According to optB88-vdW//rev-vdW-DF2, the reaction HfH(cyclo[CCHCHCHCH])(NH)* → Hf(cyclo[CCHCHCHCH])(NH)* + H* on Hf/N-terminated HfN(100) (remark: this method puts whole depositions too far uphill) has a reaction energy with each species adsorbed separately of 0.86 eV.
According to HSE06, the Vac$_{Zn}$-Ag$_{Zn}$ associate in zinc oxide ZnO (charge 0, spin 1/2, about Cs symmetry, nucleus: Ag with 4 O at 1.89 to 2.29 Å, part of the defect, 4.58 Å from the atom with the most spin) (remark: transition-metal guests' couplings missed their lab check) has a ¹⁰⁷Ag HFC tensor eigenvalue with the smallest absolute value of -0.18 MHz, a ¹⁰⁷Ag HFC tensor eigenvalue with the second-largest absolute value of -0.22 MHz, a ¹⁰⁷Ag HFC tensor eigenvalue with the largest absolute value of -0.36 MHz and a core-polarization contribution to the ¹⁰⁷Ag Fermi-contact hyperfine term of -0.01 MHz.
According to LDA, 1L SiGeSeTe (SnS-type, top Si/Te, bottom Ge/Se) (structure relaxed starting from a polar configuration) (remark: not checked against measurements; another form is lower than the polar one) has a lattice period along the armchair axis of 4.077 Å, a lattice period along the zigzag axis of 3.978 Å, a distance between the top and bottom atomic planes of 2.76 Å, an armchair-axis polar displacement δ of the metal atoms of 0.227 Å, an in-plane polarization P_2D of 329 pC/m and a change in electrostatic potential from the vacuum below to the vacuum above of -0.083 V.
At the level of a collision-limit estimate on PBE0-D3(BJ), the gas-phase reaction Y(SiH3)3 → Y(SiH3)2 + SiH3 (remark: not checked against measurements) shows a log10 k$_{∞}$ (s⁻¹), upper bound, 200 °C of -7.9, a log10 k$_{∞}$ (s⁻¹), upper bound, 300 °C of -3.5 and a log10 k$_{∞}$ (s⁻¹), upper bound, 400 °C of -0.4.